Computed values

* T12-silicon: DFT-r2SCAN density 2.24 g/cm^3, E_hull (compound itself excluded from the hull) 58 meV atom⁻¹, crystal binding energy relative to isolated atoms 4.61 eV atom⁻¹; vs measured: Si (Fd-3m): cohesive energy = 450 kJ/mol (enthalpy of sublimation); Si (phase not stated): density = 2.33 g/cm³ (p+ diffused layer)
* SrHgF₄ (strontium mercury fluoride) (space group I4₁/amd): r²SCAN+rVV10 density 6.73 g/cm^3, E_hull (compound itself excluded from the hull) 10 meV atom⁻¹, crystal binding energy relative to isolated atoms 4.00 eV atom⁻¹
* ordered Sn₀.₁Ge₀.₈Si₀.₁ (space group I-4): DFT-r2SCAN density 5.13 g/cm^3, E_hull (compound itself excluded from the hull) 24 meV atom⁻¹, crystal binding energy relative to isolated atoms 3.87 eV atom⁻¹
* Sr₈Fe₂O₇N₂ (space group C2/m): DFT-r2SCAN density 5.17 g/cm^3, crystal binding energy relative to isolated atoms 5.06 eV atom⁻¹
* PbSnBr₄ (lead tin bromide) (space group Pmc2₁): r²SCAN+rVV10 density 5.88 g/cm^3, E_hull (compound itself excluded from the hull) 7 meV atom⁻¹, crystal binding energy relative to isolated atoms 3.02 eV atom⁻¹
* Pb₂(BO₃)Br (space group P321): DFT-PBE density 6.01 g/cm^3, E_hull (compound itself excluded from the hull) -33 meV atom⁻¹, crystal binding energy relative to isolated atoms 4.91 eV atom⁻¹
* NbIBr₃ (space group C2/m): DFT-r2SCAN density 4.53 g/cm^3, E_hull (compound itself excluded from the hull) -5 meV atom⁻¹, crystal binding energy relative to isolated atoms 3.29 eV atom⁻¹
* ferberite (iron tungstate) (space group P2/c): r²SCAN+U density 7.46 g/cm^3; vs measured: density = 7.6 g/cm³ (ferberite)
* magnesium aluminate (MgAl₂O₄) (space group R3m): DFT-r2SCAN density 3.60 g/cm^3, crystal binding energy relative to isolated atoms 6.10 eV atom⁻¹; vs measured: MgAl2O4 (Fd-3m): cohesive energy = 6.101 eV per atom; MgAl2O4 (spinel): density = 3.6 g/cm³ (polycrystal, true density of electrofused product, pores excluded)
* CsClF₄ (space group Immm): r²SCAN+rVV10 density 3.78 g/cm^3, E_hull (compound itself excluded from the hull) -66 meV atom⁻¹, crystal binding energy relative to isolated atoms 2.56 eV atom⁻¹
* beta-thorium tetrachloride: r²SCAN+rVV10 density 4.60 g/cm^3, E_hull (compound itself excluded from the hull) 14 meV atom⁻¹, crystal binding energy relative to isolated atoms 4.91 eV atom⁻¹; vs measured: density = 4.6 g/cm³ (tetragonal), cohesive energy = 4.75 eV per atom (heats of formation)
* SrLu₂HfO₆ (strontium lutetium hafnium oxide) (space group R3): DFT-r2SCAN density 8.56 g/cm^3, crystal binding energy relative to isolated atoms 7.07 eV atom⁻¹
* Y6PtAs2 (space group P-62m): DFT-r2SCAN density 6.40 g/cm^3, crystal binding energy relative to isolated atoms 5.06 eV atom⁻¹, electronic density of states at the Fermi level N(EF) 0.557 per eV per atom
* CsCuO (space group Cmcm): r²SCAN+rVV10 density 4.67 g/cm^3, E_hull (compound itself excluded from the hull) -50 meV atom⁻¹, crystal binding energy relative to isolated atoms 3.68 eV atom⁻¹
* ZnCrF₄ (zinc chromium fluoride) (space group P2₁/c): r²SCAN+U density 4.39 g/cm^3, E_hull (compound itself excluded from the hull) 46 meV atom⁻¹
* CaMn2O4 (space group Pbcm): r²SCAN+U density 4.64 g/cm^3; vs measured: density = 4.63 g/cm³ (marokite, calculated from X-ray cell)